1. Sr8Pd23NbO32 (Imm2), (010) surface: r²SCAN work function 3.44 eV
2. Sr3CrN3 (11-22) (P63/m, #176), non-spin-polarized: r²SCAN work function 2.33 eV
3. TaNiB2 (201) (Pnma, #62), non-spin-polarized: r²SCAN+rVV10 work function 4.85 eV
4. SrCaCu (010) (Cmcm, #63): r²SCAN+rVV10 work function 2.55 eV
5. Ag2Te2Se (R-3m), (101) surface: r²SCAN+rVV10 work function 4.84 eV
6. CuPtAsS2 (150) (Cmc21, #36): r²SCAN work function 5.34 eV
7. Zr5NiSb3 (21-30) (P63/mcm, #193), non-spin-polarized: GGA-PBEsol work function 4.06 eV
8. La3Pt2Zn3 (041) (Cmcm, #63): r²SCAN work function 3.07 eV
9. SrAg9Zn2 (I41/amd), (101) surface: r²SCAN work function 3.58 eV
10. Mn2CoB2 (041) (Cmmm, #65): r²SCAN work function 4.53 eV
11. Ba3LaS4 (011) (P2/c, #13): r²SCAN+rVV10 work function 1.43 eV
12. L12 PdCu3 (211): r²SCAN work function 4.60 eV
13. ThAu2Al2 (101) (P4/nmm, #129): r²SCAN work function 3.38 eV
14. anti-CdI2-type silver subfluoride (01-11): r²SCAN+rVV10 work function 4.66 eV
15. Ra5YO6 (001) (C2/m, #12): r²SCAN work function 2.47 eV
16. Pd2Te (Pnma), (001) surface: r²SCAN work function 4.70 eV
17. Ta4Ni3 (10-12) (P6/mmm, #191), non-spin-polarized: r²SCAN work function 4.22 eV
18. Ti6ZnSb (201) (Pm-3, #200): GGA-PBEsol work function 4.00 eV
19. Fe5Ga (021) (Cmmm, #65): r²SCAN work function 3.91 eV
20. LaSb (lanthanum antimonide) (P4/mmm, #123), (112) surface plane: r²SCAN+rVV10 work function 2.92 eV
21. Ta4NiB (310) (P4/nbm, #125), non-spin-polarized: r²SCAN work function 4.05 eV
22. NaPb2Se3 (Immm), (101) surface: r²SCAN+rVV10 work function 5.00 eV
23. TaV2 Laves phase (311) (Fd-3m, #227): LDA work function 4.30 eV
24. NbCoSi (Pnma), (112) surface, no spin: r²SCAN work function 4.55 eV